Simulation summary

We ran r2SCAN+rVV10 on a (1 1 2) slab of tetragonal lead diselenide [I4/mcm, #140] and found that its work function is 4.5 eV.

We ran r2SCAN meta-GGA on triclinic CaAl2Si6O16 [P1, #1] and found that its rigidity modulus is 29 GPa and its Young's modulus of elasticity is 61 GPa.

We ran r2SCAN+rVV10 on tetragonal Rb10O3Br4 [I4/mmm, #139] and found that its mass density is 3.59 g/cm³, its energy above the lowest-energy combination of other phases is 19 meV atom⁻¹ and its cohesive energy is 2.87 eV atom⁻¹.

When tetragonal LaNiSi3 [I4mm, #107] is calculated with r2SCAN meta-GGA, the mass density is 5.52 g/cm³, the energy above the lowest-energy combination of other phases is 1 meV atom⁻¹, the cohesive energy is 5.18 eV atom⁻¹ and the DOS(EF) is 0.21 per eV per atom.

When LiPd3Si2 [P21/m] is calculated with r2SCAN meta-GGA, the bulk modulus K is 129 GPa.

We ran r2SCAN+rVV10 on a (30-31) slab of hexagonal ordered Cs0.25K0.75 [P63/mmc, #194] (remark: perhaps lowered by a distortion) and found that its specific surface energy is 0.1 J/m2.

We ran HSE06 hybrid DFT on monoclinic Gd7ScMo12O48 [Cm, #8] and found that its theoretical band-gap energy is 4.9 eV.

We ran HSE06+D3 on r-BS [R-3m] and found that its average volume per atom is 13 Å3/atom.

We ran HSE06 hybrid DFT on Ag2MgGeO4 [I-4] and found that its theoretical min. direct gap is 2.18 eV and its theoretical band gap with SOC is 1.92 eV.

We ran r2SCAN meta-GGA on a (2 1 0) slab of cubic Os2NbGa [Fm-3m, #225] and found that its work function is 4.1 eV.

When hexagonal Nb2Mn3Ir [P63/mmc, #194] is calculated with r2SCAN meta-GGA, the theoretical band-gap energy is 0.0 eV.

We ran r2SCAN+rVV10 on cubic TbPo [Fm-3m, #225] and found that its mass density is 9.76 g/cm³, its energy above the lowest-energy combination of other phases is 69 meV atom⁻¹ and its DOS(EF) is 0.64 per eV per atom.

When Sb_Se in monoclinic CdZn2Se3 [Cc, #9] is calculated with the study of a defect (r2SCAN+rVV10, against HSE06's band edges, with one trapped carrier's self-interaction removed), the energy of formation of the defect with the Fermi energy at the gap centre, in the growth limit that favours it is 1.27 eV.

When Mg2TeO5 [Cmcm] is calculated with r2SCAN meta-GGA, the E_form is -2.1 eV atom⁻¹.

We ran r2SCAN+rVV10 on the (001) surface of La4Al3O10 [I4/mmm] and found that its specific surface energy is 1.1 J/m2.

When hexagonal strontium fluorovanadate [P63/m, #176] is calculated with r2SCAN+rVV10, the E_form is -3.3 eV atom⁻¹.